bare Cu(111) slab, surface Cu atom (bonded to 9 Cu, and to Cl of the adsorbate; level with the adsorbate-free surface's top heavy atom; one of 4 alike) beside intact adsorbed WCl5, adsorbed at a surface density of 1.14 × 10¹⁴ per cm² | RPBE ΔSCF on r2SCAN+rVV10 geometries (remark: its lab check passed, but had no case like this; may be in another magnetic state) | binding energy of the Cu 2p3/2 photoemission line (zero at the Fermi level, calibrated using one measured line) 932.22 eV | binding energy offset of the copper 2p3/2 photoemission peak from the substrate's own peak -0.59 eV